the second transition state in the aqueous cleavage of the Ta-O bond of TaO(OH)2-OTaO(OH)2 (a cluster model of Ta2O5) by NH2OH (by its O) (3 further explicit waters, etchant at 1 mol/L, a path on which the metal first binds the new group; at this point: H transfer) was studied in B3LYP-D4/C-PCM, where its Ta–O distance to the leaving group equals 2.045 Å and its magnitude of the imaginary wavenumber equals 793 cm-1.

Within r2SCAN + defect scattering theory, an oxygen interstitial in Al3Lu in Pm-3m (remark: not checked against measurements) is found to have a residual resistivity increase per at.% of defects, dilute limit of 14.2 μΩ cm per at.%.

Within ωB97M-V//r2SCAN+rVV10, C6H6 adsorbed on amorphous Si3N4 with surface densities of 4.3 NH2 and 4.3 NH per nm² (1.16 nm² periodic slab model) (remark: not checked against measurements; one patch of a glass that a learned potential made; the slab has a lower form) is found to have a ΔE_ads for the molecularly adsorbed state (negative = stable) of -0.59 eV.

the gas-phase dissociation PEt2⁻ → PEt + C2H5⁻ was studied in ωB97M-V//ωB97X-D3(BJ) (remark: not checked against measurements), where its fragmentation energy at 0 K equals 3.86 eV.

Within transition-state theory on r2SCAN+rVV10, the reaction O-H* + Ru(cymene)(chd) → O-Ru(cymene)(chd·H)* (Ru(cymene)(chd) = (1,3-cyclohexadiene)(p-cymene)ruthenium) at a full inhibitor layer of acetic acid (bound by AcOH + OH* → C2H3O2* + H2O; 3.4 per nm²) on amorphous SiO2 with 4.1 OH per nm² (1.45 nm² cell, gas at 10 Pa) (remark: not checked against measurements; a spectator ligand has slipped on or left its metal; no saddle was found; one patch of a glass that a learned potential made; the product can fall back, so it assumes a further step that takes 1 s; the products lie above the transition state; the slab has a lower form; with estimated vibrations) is found to have a log10(r_net / s⁻¹) per site at 150 °C, competing reactions neglected of -29.0, a log10(r_net / s⁻¹) per site at 250 °C, competing reactions neglected of -26.6 and a log10(r_net / s⁻¹) per site at 350 °C, competing reactions neglected of -24.9.

Within rev-vdW-DF2, CH3N(CH3)CH2C(CH3)O on Ni/Si-terminated NiSi(111) (remark: this method missed its lab check) is found to have an adsorption energy ΔE_ads (exothermic negative) of -2.74 eV and a ΔE_form (ref. CH4(g), H2O(g), NH3(g), H2(g)) of 2.68 eV.

Within ωB97M-V//r2SCAN+rVV10, the reaction [C4H10O3P]H* + HfCl4 → [C4H10O3P]HfCl3* + HCl at a full inhibitor layer of butylphosphonic acid (bound by BuPO3H2 + OH* → PC4H10O3* + H2O; 3.3 per nm²) on non-crystalline HfO2 with 6.7 surface OH groups per square nanometer (1.19 nm² periodic slab model) (remark: not checked against measurements; one patch of a glass that a learned potential made; the separated products may be too high) is found to have an overall reaction energy, separated reactants to separated products of -0.96 eV.

Within CCSD(T)//ωB97X-D3(BJ), gaseous AlMe(OSiH3) (name: methyl(siloxo)aluminium) (remark: not checked against measurements) is found to have a vertical IE of 7.46 eV, an adiabatic ionization energy of 6.54 eV, an EA_v of 1.03 eV, an adiabatic electron affinity E_ea of 1.33 eV and an E(neutral) − E(anion) at the anion's equilibrium geometry of 1.70 eV.

Within r2SCAN, oxygen-site arsenic in ferroelectric orthorhombic ZrO2 (lattice site of multiplicity 4 and Wyckoff letter a, bonded to 3 Zr and 1 O, bond lengths averaging 2.23 Å) is found to have a number of unpaired spins in charge state +5 of 0.0, a number of unpaired spins in charge state +3 of 0.0, a number of unpaired spins in charge state +1 of 0.0, a number of unpaired spins in charge state 0 of 1, a number of unpaired spins in charge state -1 of 0.0 and a μ_As in the PAW sphere at defect charge state q = 0 of 0.35 Bohr magnetons.

a vacant Al site on the Al–Cu-terminated (20-1) surface of the C2/m phase of CuAl (surface atoms shifted to the lowest-energy configuration found at the cut's own periodicity, cell setting with β = 125°) was studied in RPBE (remark: the same calculation in r2SCAN missed its lab check on pure metals' adatoms; its lowest form is Cu vacancy plus Cu on Al's site; this form of the face wouldn't be stable in equilibrium), where its migration energy E_m for motion along [0-10] equals 0.50 eV, its diffusion activation energy parallel to [0-10], including the defect formation energy, for the stoichiometric crystal at 300 °C equals 0.84 eV, its E_m along [0-10] (from the lowest metastable state on the path) equals 0.46 eV, its diffusion barrier E_m perpendicular to [0-10] equals 0.99 eV, its activation energy for diffusion perpendicular to [0-10] (formation + migration), stoichiometric crystal at 300 °C equals 1.32 eV and its E‡ for migration at right angles to [0-10], relative to the unreconstructed defect configuration equals 0.95 eV.

Within B3LYP-D4/C-PCM, the first transition state in the aqueous oxidation of the Si-H bond of SiHF2-H by peracetic acid (3 further explicit waters, etchant at 1 mol/L, multistep oxidation; at this point: Si-O forms and H transfer) is found to have a Si–H distance to the leaving group of 1.473 Å, a magnitude of the imaginary wavenumber of 349 cm-1, an incipient Si–O bond length of 2.046 Å and an entering group–reaction centre–leaving group angle of 79 degrees.

IrCl(CO)2(a) → IrCl(CO)(a) + CO(a), IrAl(110), Al/Ir termination was studied in rev-vdW-DF2 (remark: this method puts whole depositions too far uphill), where its ΔE_r (each adsorbed species calculated separately) equals -0.68 eV.

A C atom (bonded to 2 H, C and Zn, and to Ti of the surface; one of 2 alike) of intact adsorbed ZnEt2 on clean (001) face of TiSi2 in the C54 structure (surface concentration Γ = 0.64 nm⁻²) was studied in r2SCAN ΔSCF on r2SCAN+rVV10 geometries (remark: its lab check passed, but had no case like this; the thin slab distorts; the surface is metastable, as it has a lower form), where its C 1s XPS peak position on a Fermi-referenced binding-energy scale calibrated with one measured line equals 284.05 eV.

the reaction Ir(acac)3* → Ir(CH3C(O)CC(CH3)O)(acac)2* + H* on Ir(111) precovered with 15.5 Si per nm² (1.61 nm² cell, acac: acetylacetonate) was studied in RPBE//rev-vdW-DF2, where its E_TS − E(gas-phase reactant) equals 2.97 eV.

wurtzite AlN with Li on 4.17% of the cation sites and P on 4.17% of the cation sites (stress-free, one quasi-random Al44Li2P2N48 cell) was studied in LDA (remark: the same calculation in r2SCAN+rVV10 missed its lab check), where its high-frequency dielectric constant perpendicular to the c axis equals 4.49 and its ε_zz^∞ (z ∥ c) equals 4.71.

a free pair of neutral silicon and bromine atoms (lowest-energy state found, classical scattering from the repulsive branch, as a function of c.m. collision energy) was studied in scalar-relativistic Hartree-Fock (remark: not checked against measurements), where its σ_m at 100 eV equals 3.71 Å², its σ_m at 300 eV equals 2.07 Å², its σ_m at 1000 eV equals 1.02 Å² and its σ_m at 3000 eV equals 0.470 Å².

An O atom (bonded to 4 Ga; 3.63 Å from the defect) at interstitial H (charge -1; as H on metal; nearest metals Ga at 1.6 Å, Ga at 2.5 Å, Ga at 2.8 Å, Ga at 3.0 Å and Ga at 3.3 Å) in amorphous ternary oxide containing gallium and zinc in a mole ratio of 5 to 1 was studied in r2SCAN (remark: not checked against measurements; a learned potential made the glass; usually not the lowest form at this charge; without the cell's charged background, about 0.2 eV higher per unit of positive charge; with the core hole its sign may differ), where its initial-state ΔBE(O 1s) vs. the O mean in the defect-free film equals -0.48 eV and its change in the atom's initial-state O 1s binding energy on introducing the defect equals -0.30 eV.

gaseous TiCl(OMe)⁻ (doublet, anion of: chloro(methoxo)titanium) was studied in ωB97X-D3(BJ), where its R_Ti–Cl equals 2.325 Å, its R_Ti–O equals 1.828 Å and its angle Cl-Ti-O equals 179 degrees.

Within r2SCAN+rVV10, the reaction ZnCl2(N2H4)* + N2H4(g) → ZnCl2(N2H4)2* at a top Zn atom (originally bonded to 3 O) on clean (10-10)-oriented slab of wurtzite ZnO (in-plane supercell area: 1.34 nm2) (remark: not checked against measurements; a state may be metastable; the last uptake includes an O atom's return to its site) is found to have a reaction energy for uptake of the ligand of -0.85 eV.

wurtzite GaN with Zn on 12.5% of the cation sites and Sn on 12.5% of the cation sites (stress-free, one quasi-random Ga36Zn6Sn6N48 cell) was studied in LDA (remark: not checked against measurements), where its thickness-mode electromechanical coupling coefficient kt² equals 2.3 %.

A boron interstitial in rhombohedral AlF3 was studied in r2SCAN with HSE06 band edges (remark: a lower state may be missing), where its max. stable charge state q equals 3 e and its minimum stable charge state equals -1 e.

Within r2SCAN+rVV10, a shorted capacitor of wurtzite AlN (0001) between Hf(0001) electrodes (8 cation planes thick, hcp Hf strained to fit the film, single domain) (remark: not checked against measurements; an interface reacted) is found to have an electric field across the film thickness (negative when opposing the polarisation) of 2.4 MV/cm.

anatase TiO2:Lu,Ta (1 Lu and 1 Ta at Ti sites, 8-formula-unit cell) (relaxed to zero stress, lowest-energy configuration sampled, SG P2, axes as in ideal anatase, a ≤ b) was studied in r2SCAN+rVV10 (remark: not checked against measurements; functionals disagree on whether it's polar; its symmetry isn't settled; includes local shifts around the defects), where its mean Ti polar displacement ⟨u_a⟩ equals 0.016 Å, its mean polar displacement Δ_Ti along b equals 0.016 Å and its average polar displacement of Ti along c equals 0.000 Å.

the oxidation by aqueous Cl2 of the Si–Si bond in silicon modeled as a Si(SiH3)F2–SiH3 cluster (reactants plus 3 explicit H2O, etchant conc. 1 M, multistep oxidative route) was studied in ωB97M-V/C-PCM//B3LYP-D4 (remark: this method missed its lab check; the change with temperature is unreliable), where its lg(k/s⁻¹) per bond from Eyring theory at 80 °C and c(etchant) = 1 mol/L equals -0.4.